Computed values

Calculations on a neutral C vacancy (next to 4 C) in GeC7 [P-43m] (32-atom cell, Ge-rich) with LDA (remark: doubtful) yield a defect formation energy of 3.38 eV.

With PET-OMat-S (machine-learned potential), we obtain for a neutral Sr interstitial in LiSrN [P42/mmc] (24-atom cell, from the pure elements) a defect formation energy of 2.90 eV.